[DFT (LDA)] ordered Ge0.4Si0.6(001) slab (space group C2/m, no. 12), hydrogen-terminated film, 16.0 Å thick: electron affinity (EA) = 3.69 eV
[AM05] CdZnSe2 (space group R3m), (11-20) surface, 8.3 Å film: electron affinity (EA) = 3.90 eV
[DFT-PBEsol] Ti2Pt2GeSi (space group R3m), (11-20) surface, 8.3 Å film: electron affinity (EA) = 4.19 eV
[DFT-PBE] ordered GaP0.4As0.4Sb0.2(11-20) slab (space group R3m, no. 160), 4.1 Å slab: electron affinity (EA) = 3.74 eV